First-principles data

ordered PtGe0.25Si0.75 in Pm, #6 by MACE-MPA-0 (machine-learned potential) => isotropic shear modulus μ (Hill approximation) 60.96 GPa, E_Hill 164.6 GPa
ordered Mg0.5Zn0.5SiO3 in R3, #146 by rigid-ion Morse (force field) => isotropic shear modulus μ (Hill approximation) 78.39 GPa, E_Hill 207.2 GPa, elastic constant C11 369.3 GPa, elastic constant C12 160.0 GPa, elastic constant C13 82.18 GPa, elastic constant C33 364.0 GPa
ordered In0.25Ga0.5Al0.25Sb in Cm, #8 by PBE (remark: doubtful) => isotropic shear modulus μ (Hill approximation) 24.17 GPa, E_Hill 61.12 GPa, ν (Hill average) 0.264, empirically estimated Vickers hardness 3.649 GPa, isotropic aggregate VP 3.867 km/s, transverse sound velocity vt of the polycrystalline aggregate 2.189 km/s
LiZnPTeSe3 in P1, #1 by PET-OMAD-S (machine-learned potential) => isotropic shear modulus μ (Hill approximation) 10.77 GPa, E_Hill 27.92 GPa, highest Gamma-point phonon wavenumber of the calculated cell 414.4 cm⁻¹, mixing energy relative to LiZnPTe4 and LiZnPSe4 in the I-4 structure 1.413 meV/atom, ν (Hill average) 0.296, isotropic aggregate VP 2.931 km/s
SnSi2CGe2 in Imm2 by PET-MAD-S 1.6 (machine-learned potential) => isotropic shear modulus μ (Hill approximation) 61.09 GPa, E_Hill 150.1 GPa, ν (Hill average) 0.229, empirically estimated Vickers hardness 9.225 GPa, isotropic aggregate VP 5.992 km/s, transverse sound velocity vt of the polycrystalline aggregate 3.555 km/s
In3Ga3SbP5 in P31m by PET-OMat-S+D3(BJ) (machine-learned potential) => isotropic shear modulus μ (Hill approximation) 35.00 GPa, E_Hill 89.33 GPa, highest Gamma-point phonon wavenumber of the calculated cell 351.0 cm⁻¹, mixing energy relative to InGaSb2 and InGaP2 in the P3m1 structure -7.031 meV/atom
HfSn3Ge2Si2O16 in P1, #1 by MACE-MPA-0 (machine-learned potential) => isotropic shear modulus μ (Hill approximation) 15.38 GPa, E_Hill 34.05 GPa, highest Gamma-point phonon wavenumber of the calculated cell 961.3 cm⁻¹
ordered RuNiSn0.5Ge0.5Si in Pm, #6 by SevenNet-l3i5 (machine-learned potential) (remark: doubtful: it relaxed to a cell whose proportions differ from the given one's by over 8%) => isotropic shear modulus μ (Hill approximation) 45.96 GPa, E_Hill 125.9 GPa, highest Gamma-point phonon wavenumber of the calculated cell 392.3 cm⁻¹, mixing energy relative to RuNiGeSi and RuNiSnSi in the Pm structure 67.15 meV/atom
ordered Hf0.5Ti0.5GeO4 in I-4, #82 by MACE-MPA-0+D3(BJ) (machine-learned potential) => isotropic shear modulus μ (Hill approximation) 81.37 GPa, E_Hill 216.7 GPa, elastic constant C11 422.4 GPa, elastic constant C12 157.2 GPa, elastic constant C13 133.4 GPa, elastic constant C33 280.7 GPa
hafnium scandium nitride HfSc3N4 in Pm-3m, #221 by r2SCAN => isotropic shear modulus μ (Hill approximation) 185.0 GPa, E_Hill 439.4 GPa, highest Gamma-point phonon wavenumber of the calculated cell 548.8 cm⁻¹, mixing energy relative to HfN and ScN in the Fm-3m structure -75.18 meV/atom, ν (Hill average) 0.188, isotropic aggregate VP 8.443 km/s
In2GaPAs2 in P3m1, #156 by PBE => isotropic shear modulus μ (Hill approximation) 28.92 GPa, E_Hill 73.63 GPa, elastic constant C11 94.39 GPa, elastic constant C12 34.85 GPa, elastic constant C13 29.31 GPa, elastic constant C33 111.3 GPa
K4CdAs2 in R-3m by r2SCAN => isotropic shear modulus μ (Hill approximation) 7.85 GPa, E_Hill 20.27 GPa, elastic constant C11 28.94 GPa, elastic constant C12 9.45 GPa, elastic constant C13 7.42 GPa, elastic constant C33 39.54 GPa
In2AlP2Sb in P-3m1, #164 by PET-MAD-S 1.6 (machine-learned potential) => isotropic shear modulus μ (Hill approximation) 25.39 GPa, E_Hill 68.03 GPa, elastic constant C11 117.5 GPa, elastic constant C12 56.67 GPa, elastic constant C13 51.14 GPa, elastic constant C33 90.91 GPa
Ni2TiSnO6 in R3 by MACE-MPA-0 (machine-learned potential) => isotropic shear modulus μ (Hill approximation) 79.41 GPa, E_Hill 206.5 GPa, elastic constant C11 293.9 GPa, elastic constant C12 137.8 GPa, elastic constant C13 109.5 GPa, elastic constant C33 259.2 GPa
ordered Si1.5Ge0.5N2O in P1, #1 by PBEsol => isotropic shear modulus μ (Hill approximation) 83.39 GPa, E_Hill 200.4 GPa, mixing energy relative to Si2N2O and Ge2N2O in the Cmc21 structure 1.731 meV/atom, ν (Hill average) 0.202, isotropic aggregate VP 8.247 km/s, transverse sound velocity vt of the polycrystalline aggregate 5.042 km/s
HfGeSi4N8 in Pm, #6 by MACE-MPA-0 (machine-learned potential) => isotropic shear modulus μ (Hill approximation) 65.33 GPa, E_Hill 176.0 GPa, highest Gamma-point phonon wavenumber of the calculated cell 955.4 cm⁻¹, ν (Hill average) 0.347, isotropic aggregate VP 7.666 km/s, transverse sound velocity vt of the polycrystalline aggregate 3.711 km/s